{"formula": "HgCd2SSe2", "sg": "#1", "xc": "HSE06", "modulus of rigidity (Hill average) [GPa]": 17.15, "E_Hill [GPa]": 46.45, "Poisson's ratio (Voigt–Reuss–Hill average)": 0.354, "aggregate compressional wave velocity V_P [km s⁻¹]": 3.531, "polycrystalline transverse sound velocity [km s⁻¹]": 1.677, "θ_D from the mean sound velocity [K]": 185.1}
{"formula": "Cd2Zn5Te7", "sg": "#1", "case": "substitutional Hg on the Zn site (Hg_Zn) (site 2 of 5), substituted fraction x = 1/10", "xc": "HSE06", "calculated max. energy gap near E_F [eV]": 1.723, "calculated HOMO-LUMO gap [eV]": 1.723}